[r2SCAN] Na3CrNp2N6 (C2/m): average Bader volume of Na = 8.5 Å³, average Bader volume of Cr = 9.3 Å³, average Bader volume of Np = 15.0 Å³, average Bader volume of N = 15.4 Å³
[HSE06] Cs1 Li1 Mg1 S2 (I-4m2, No. 119): calculated band gap = 4.32 eV
[r2SCAN] Ba1 Bi1 F6 (R-3m, No. 166): principal EFG component V_zz at the Ba site = 8.43 ×10²¹ V/m², Ba-site field-gradient asymmetry parameter = 0.00, size of the Ba NMR quadrupolar coupling C_Q = 48.1 MHz, max. NQR freq. (Ba) = 24.1 MHz, principal EFG component V_zz at the Bi site = -15.4 ×10²¹ V/m², Bi-site field-gradient asymmetry parameter = 0.01
[r2SCAN] Cu1 Li1 N2 Sr2 (P42/mnm, No. 136): Cu 3d orbital occupancy per atom = 9.5, mean energy of the filled copper 3d states measured from the valence band edge = -2.81 eV, N 2p orbital occupancy per atom = 4.8, mean energy of the filled nitrogen 2p states measured from the valence band edge = -1.99 eV
[r2SCAN] Cs4 F8 K3 Rb1 (R-3m, No. 166): average volume per atom = 23.2 Å³/atom
[r2SCAN+rVV10] Cl3 La4 P2 (P-3m1, No. 164): ε_2 at 0.5 eV excluding the intraband (Drude) term = 28, ε_2 at 0.75 eV excluding the intraband (Drude) term = 7.5, ε_2 at 1 eV excluding the intraband (Drude) term = 5.7, ε_2 at 1.25 eV excluding the intraband (Drude) term = 14, ε_2 at 1.5 eV excluding the intraband (Drude) term = 3.4, ε_2 at 2 eV excluding the intraband (Drude) term = 1.1
[r2SCAN] Th2Zn17-type Y2Co17: Y 4d orbital occupancy per atom = 2.4, centroid of the occupied Y 4d PDOS (E_F = 0) = -2.81 eV, Co 3d orbital occupancy per atom = 7.8, centroid of the occupied Co 3d PDOS (E_F = 0) = -2.91 eV
[r2SCAN+rVV10] Ac2 La1 Na3 S6 (C2/m, No. 12): average net Bader charge per Na atom = 0.87 e, average net Bader charge per La atom = 1.92 e, average net Bader charge per Ac atom = 2.04 e, average net Bader charge per S atom = -1.43 e
[r2SCAN] Ba2Pt3NbO12 (C2): average net Bader charge per Ba atom = 1.69 e, average net Bader charge per Pt atom = 1.88 e, average net Bader charge per Nb atom = 2.86 e, average net Bader charge per O atom = -0.99 e
[r2SCAN] NdNiAl4 (Cmcm): average net Bader charge per Nd atom = 1.23 e, average net Bader charge per Ni atom = -3.53 e, average net Bader charge per Al atom = 0.58 e
[r2SCAN] Co1 Ir1 Nb1 Zn1 (F-43m, No. 216): ε_1 at 633 nm = 17, ε_2 at 633 nm = 23
[r2SCAN] Cu1 La1 Zn4 (P-6m2, No. 187) (remark: metallic, and in good metals electrons carry most of the heat): Pugh ratio (K/G) = 2.05, longitudinal sound velocity v_L = 4.40 km/s, sound velocity v_T (shear mode) = 2.39 km/s, average sound velocity = 2.67 km/s, Debye characteristic temperature = 307 K, minimum lattice thermal conductivity = 0.76 W m-1 K-1
[r2SCAN+rVV10] Br6 Hf1 Na1 Rb1 (P-31c, No. 163): Rb 4p orbital occupancy per atom = 6.0, mean energy of the filled rubidium 4p states measured from the valence band edge = -8.90 eV, Hf 5d orbital occupancy per atom = 2.5, Br 4p orbital occupancy per atom = 5.5, mean energy of the filled bromine 4p states measured from the valence band edge = -1.13 eV
[HSE06] paracelsian (BaAl2Si2O8): calculated minimum direct band gap = 6.71 eV, calculated band gap in the presence of spin-orbit coupling = 6.70 eV
[r2SCAN] Co5 Ni1 (Cm, No. 8) (remark: metallic, and in good metals electrons carry most of the heat): Pugh ratio (K/G) = 2.49, longitudinal sound velocity v_L = 6.13 km/s, sound velocity v_T (shear mode) = 3.13 km/s, average sound velocity = 3.51 km/s, Debye characteristic temperature = 475 K, minimum lattice thermal conductivity = 1.4 W m-1 K-1
[r2SCAN] Pd (I4/mmm, No. 139): ε_1 at 633 nm = -18, ε_2 at 633 nm = 14